Calculated properties

r2SCAN with HSE06's shift gives melt-quenched amorphous Ge$_{0.66}$Si$_{0.19}$Nb$_{0.15}$O$_{2.075}$ (remark: a learned potential made the glass) a calculated Tauc gap of 5.00 eV and a n(633 nm) of 1.645.
r2SCAN gives melt-quenched amorphous Si$_{0.31}$Te$_{0.6}$Se$_{0.09}$ (remark: a learned potential made the glass) an ε(0) of 9.42.
r2SCAN gives melt-quenched amorphous Ge$_{0.35}$S$_{0.65}$ (remark: a learned potential made the glass) an ε(0) of 6.98.
r2SCAN with HSE06's shift gives melt-quenched amorphous La$_{0.87}$Si$_{0.13}$O$_{1.57}$ (remark: a learned potential made the glass) a calculated Tauc gap of 5.18 eV and a n(633 nm) of 2.034.
r2SCAN predicts that melt-quenched amorphous Ge$_{0.37}$Se$_{0.26}$S$_{0.37}$ (remark: a learned potential made the glass) has an ε(0) of 9.53.
r2SCAN with HSE06's shift gives melt-quenched amorphous Ge$_{0.21}$Te$_{0.11}$Se$_{0.68}$ (remark: a learned potential made the glass; this method failed a lab check: Tauc gap, between like materials) a calculated Tauc gap of 1.54 eV.
r2SCAN+rVV10 gives melt-quenched amorphous zirconium hafnium aluminum oxynitride (Hf/(Zr+Hf+Al) = 0.32, Al/(Zr+Hf+Al) = 0.28, N/(N+O) = 0.17) (remark: a learned potential made the glass) a gravimetric density of 6.456 g/cm³, a Young's modulus of elasticity of 151 GPa, an avg. CN of cations of 5.76, an average distance between bonded atoms of 2.067 Å and an energy of formation of -3.19 eV/atom.
r2SCAN with HSE06's shift gives amorphous As30Si16S27Se27 (remark: a learned potential made the glass; this method failed a lab check: Tauc gap, between like materials) a calculated Tauc gap of 1.89 eV.
r2SCAN predicts that amorphous Hf64Si36 oxynitride with 30% N (remark: a learned potential made the glass) has an ε(0) of 14.9.
r2SCAN+rVV10 gives melt-quenched amorphous Zn$_{0.6}$Si$_{0.22}$Sn$_{0.18}$O$_{1.4}$ (remark: a learned potential made the glass) a gravimetric density of 5.020 g/cm³, a Young's modulus of elasticity of 93.6 GPa, an avg. CN of cations of 4.49, an average distance between bonded atoms of 1.936 Å and an energy of formation of -1.99 eV/atom.
r2SCAN+rVV10 gives melt-quenched amorphous Hf$_{0.7}$Al$_{0.22}$Zr$_{0.08}$O$_{1.89}$ (remark: a learned potential made the glass) a gravimetric density of 8.011 g/cm³, a Young's modulus of elasticity of 148 GPa, an avg. CN of cations of 5.98, an average distance between bonded atoms of 2.052 Å and an energy of formation of -3.61 eV/atom.
r2SCAN+rVV10 gives melt-quenched amorphous Ge$_{0.17}$Si$_{0.14}$Te$_{0.12}$Se$_{0.57}$ (remark: a learned potential made the glass) a gravimetric density of 3.979 g/cm³, a Young's modulus of elasticity of 14.9 GPa, a mean coordination number ⟨r⟩ of 2.61, an average distance between bonded atoms of 2.382 Å and an energy of formation of -0.246 eV/atom.
r2SCAN with HSE06's shift gives melt-quenched amorphous hafnium aluminum oxynitride (Al/(Hf+Al) = 0.07, N/(N+O) = 0.31) (remark: a learned potential made the glass) a calculated Tauc gap of 3.56 eV and a n(633 nm) of 2.334.
r2SCAN with HSE06's shift predicts that melt-quenched amorphous Si$_{0.73}$Al$_{0.15}$Na$_{0.12}$O$_{1.745}$ (remark: a learned potential made the glass) has a calculated Tauc gap of 6.84 eV and a n(633 nm) of 1.477.
r2SCAN+rVV10 gives melt-quenched amorphous P$_{0.11}$Te$_{0.89}$ (remark: a learned potential made the glass) a gravimetric density of 5.511 g/cm³, a Young's modulus of elasticity of 19.1 GPa, a mean coordination number ⟨r⟩ of 2.32, an average distance between bonded atoms of 2.763 Å and an energy of formation of 0.144 eV/atom.
r2SCAN with HSE06's shift gives amorphous Al71P29 oxide (remark: a learned potential made the glass) a calculated Tauc gap of 6.41 eV and a n(633 nm) of 1.595.
r2SCAN with HSE06's shift gives melt-quenched amorphous Sb$_{0.49}$Se$_{0.51}$ (remark: a learned potential made the glass) a n(1550 nm) of 3.846.
r2SCAN+rVV10 gives melt-quenched amorphous As$_{0.27}$Sb$_{0.13}$Se$_{0.6}$ (remark: a learned potential made the glass) a gravimetric density of 4.684 g/cm³, a Young's modulus of elasticity of 14.9 GPa, a mean coordination number ⟨r⟩ of 2.46, an average distance between bonded atoms of 2.500 Å and an energy of formation of -0.0809 eV/atom.
r2SCAN with HSE06's shift gives melt-quenched amorphous B$_{0.68}$Ge$_{0.16}$Si$_{0.16}$O$_{1.66}$ (remark: a learned potential made the glass) a calculated Tauc gap of 6.12 eV and a n(633 nm) of 1.510.
r2SCAN+rVV10 predicts that melt-quenched amorphous Zn$_{0.52}$Sn$_{0.29}$Ga$_{0.19}$O$_{1.385}$ (remark: a learned potential made the glass) has a gravimetric density of 5.873 g/cm³, a Young's modulus of elasticity of 112 GPa, an avg. CN of cations of 4.76, an average distance between bonded atoms of 1.996 Å and an energy of formation of -1.72 eV/atom.
r2SCAN predicts that a-Ni–W (70 at.% Ni and 30 at.% W) (remark: a learned potential made the glass) has a gravimetric density of 13.13 g/cm³, a mean coordination number ⟨r⟩ of 12.3, an average distance between bonded atoms of 2.574 Å and an energy of formation of 0.134 eV/atom.
a learned potential predicts that melt-quenched amorphous silicon magnesium oxynitride (Mg/(Si+Mg) = 0.1, N/(N+O) = 0.06) has a specific mass of 2.333 g/cm³, an atomic density of 70.11 atoms/nm³ and a cation coordination number (average) of 4.043.
r2SCAN predicts that melt-quenched amorphous silicon boron oxynitride (B/(Si+B) = 0.19, N/(N+O) = 0.06) (remark: a learned potential made the glass) has an ε(0) of 3.94.
r2SCAN+rVV10 gives melt-quenched amorphous Sn$_{0.13}$Sb$_{0.08}$Te$_{0.79}$ (remark: a learned potential made the glass) a gravimetric density of 5.925 g/cm³, a Young's modulus of elasticity of 21.6 GPa, a mean coordination number ⟨r⟩ of 2.65, an average distance between bonded atoms of 2.926 Å and an energy of formation of 0.0178 eV/atom.
r2SCAN+rVV10 gives melt-quenched amorphous Ge–S (20 at.% Ge and 80 at.% S) (remark: a learned potential made the glass) a gravimetric density of 2.447 g/cm³, a Young's modulus of elasticity of 10.8 GPa, a mean coordination number ⟨r⟩ of 2.40, an average distance between bonded atoms of 2.178 Å and an energy of formation of -0.143 eV/atom.
r2SCAN gives melt-quenched amorphous Zn$_{0.62}$Si$_{0.18}$Sn$_{0.12}$In$_{0.08}$O$_{1.34}$ (remark: a learned potential made the glass) an ε(0) of 12.4.
r2SCAN+rVV10 predicts that amorphous Sn55Zn25Si20 oxide (remark: a learned potential made the glass) has a gravimetric density of 5.576 g/cm³, a Young's modulus of elasticity of 114 GPa, an avg. CN of cations of 5.16, an average distance between bonded atoms of 1.984 Å and an energy of formation of -1.96 eV/atom.
r2SCAN gives amorphous Si70Al30 oxynitride with 56% N (remark: a learned potential made the glass) an ε(0) of 8.34.
r2SCAN gives amorphous Si53Mg47 oxynitride with 43% N (remark: a learned potential made the glass) an ε(0) of 8.86.
r2SCAN gives melt-quenched amorphous Zr$_{0.46}$Hf$_{0.34}$Sc$_{0.2}$O$_{1.9}$ (remark: a learned potential made the glass) an ε(0) of 19.9.
r2SCAN+rVV10 predicts that melt-quenched amorphous Ga–Ge–Sb–Te (30 at.% Ga, 20 at.% Ge, 20 at.% Sb and 30 at.% Te) (remark: a learned potential made the glass) has a gravimetric density of 5.571 g/cm³, a Young's modulus of elasticity of 44.7 GPa, a mean coordination number ⟨r⟩ of 3.50, an average distance between bonded atoms of 2.658 Å and an energy of formation of -0.0665 eV/atom.
r2SCAN predicts that amorphous Hf58Al42 oxynitride with 26% N (remark: a learned potential made the glass) has an ε(0) of 16.4.